Calculated properties

compound	symmetry	system	theory	remark	result
PtPdRuO<sub>6</sub>	P312	-	SCAN	-	density of states within about 0.4 eV of the Fermi energy 0.323 states/eV per atom; DOS spin polarization near E<sub>F</sub> -95.14 %; maximum local spin moment 1.420 Bohr magnetons
Si<sub>5</sub>C	P-6m2	-	AM05	-	density of states within about 0.4 eV of the Fermi energy 0.152 states/eV per atom
WNb<sub>2</sub>Se<sub>2</sub>Te<sub>4</sub>	P3m1	neutral vacancy on the Nb sublattice (V<sub>Nb</sub>) (site 2 of 2), 36 atoms per supercell	r2SCAN+rVV10	-	density of states within about 0.4 eV of the Fermi energy 0.451 states/eV per atom
Al<sub>2</sub>Ga<sub>3</sub>Y	P-3m1	neutral vacancy on the Y sublattice (V<sub>Y</sub>), 36 atoms per supercell	PBEsol	doubtful	density of states within about 0.4 eV of the Fermi energy 0.393 states/eV per atom
Zr<sub>2</sub>O	P312	neutral vacancy on the Zr sublattice (V<sub>Zr</sub>) (site 1 of 2), 36 atoms per supercell	r2SCAN	-	density of states within about 0.4 eV of the Fermi energy 0.435 states/eV per atom
RhTa<sub>2</sub>C	R-3m	neutral vacancy on the Ta sublattice (V<sub>Ta</sub>), 28 atoms per supercell	PBEsol	-	density of states within about 0.4 eV of the Fermi energy 0.567 states/eV per atom
Sc2PBi	P63/mmc	-	r2SCAN	-	density of states within about 0.4 eV of the Fermi energy 0.428 states/eV per atom
GaAu<sub>2</sub>Y<sub>3</sub>	P4/mmm	-	r2SCAN+SOC	-	density of states within about 0.4 eV of the Fermi energy 0.537 states/eV per atom